{"compound": "two-atom system of uncharged Pd and I in free space", "system": "lowest electronic state found, relative to the separated-atom limit", "method": "scalar-relativistic PBE0", "remark": "not checked against measurements", "interaction potential at an internuclear distance of 1.4 Å [eV]": 44.75, "interaction potential at an internuclear distance of 1.5 Å [eV]": 27.93, "interaction potential at an internuclear distance of 1.6 Å [eV]": 17.03, "interaction potential at an internuclear distance of 1.8 Å [eV]": 5.278, "interaction potential at an internuclear distance of 2 Å [eV]": 0.347, "interaction potential at an internuclear distance of 2.2 Å [eV]": -1.561}
{"compound": "an isolated pair of neutral Sb and Hg atoms", "system": "lowest electronic state found, relative to the separate atoms", "method": "scalar-relativistic CCSD(T)", "remark": "not checked against measurements", "interaction potential at an internuclear distance of 2.6 Å [eV]": 0.441, "interaction potential at an internuclear distance of 2.8 Å [eV]": 0.173, "interaction potential at an internuclear distance of 3 Å [eV]": 0.058}
{"compound": "an isolated pair of neutral Mg and Ti atoms", "system": "lowest electronic state found, relative to the separate atoms", "method": "scalar-relativistic PBE0", "remark": "not checked against measurements", "interaction potential at an internuclear distance of 1.6 Å [eV]": 7.424, "interaction potential at an internuclear distance of 1.8 Å [eV]": 3.947, "interaction potential at an internuclear distance of 2 Å [eV]": 2.000, "interaction potential at an internuclear distance of 2.2 Å [eV]": 0.795, "interaction potential at an internuclear distance of 2.4 Å [eV]": 0.116, "interaction potential at an internuclear distance of 2.6 Å [eV]": -0.223}
{"compound": "two-atom system of uncharged Cu and Zr in free space", "system": "lowest electronic state found, relative to the separated-atom limit", "method": "scalar-relativistic LDA", "remark": "not checked against measurements", "interaction potential at an internuclear distance of 0.6 Å [eV]": 1014.4, "interaction potential at an internuclear distance of 0.7 Å [eV]": 548.1, "interaction potential at an internuclear distance of 0.8 Å [eV]": 309.7, "interaction potential at an internuclear distance of 0.9 Å [eV]": 183.5, "interaction potential at an internuclear distance of 1 Å [eV]": 112.0, "interaction potential at an internuclear distance of 1.1 Å [eV]": 69.03}